Ag<sub>2</sub>AlBO<sub>4</sub> (I-4), absolute temperature 600 K by r2SCAN => cubic forces at classical thermal displacements percent of harmonic 21, four phonon percent of heat carrying phonons scattering 34, tunnelling percent of conductivity 38